When an O vacancy (charge +1; the missing O was bonded to 1 In and 2 Ga; nearest metals Ga at 1.7 Å, In at 1.8 Å, Ga at 2.5 Å, Zn at 3.4 Å and In at 3.4 Å) in low-density non-crystalline InGaZnO4 (mass density 5.53 g/cm³) is calculated with HSE06 on r2SCAN geometries (remark: not checked against measurements; a learned potential made the glass; this form is never the stable one in HSE06), the square root of the second central moment of the full EPR spectrum due to In, Ga and H hyperfine interactions is 144.6 mT, the square root of the second central moment of the full EPR spectrum due to In, Ga and H hyperfine interactions without the nucleus contributing most is 49.1 mT and the fractional spin participation ratio in a supercell of approximately 170 atoms is 0.046.